compound, symmetry, case, functional, strain normal to the plane (at 21% shear strain) [%], strain normal to the plane (at 24.5% shear strain) [%], strain normal to the plane (at 28% shear strain) [%], strain normal to the plane (at 31.5% shear strain) [%]
Si (silicon), "P63/mmc, #194", "hexagonal-diamond structure, in shear on (10-10) along [-12-10], other stresses relaxed", r²SCAN, 1.7, 1.8, 1.7, 1.4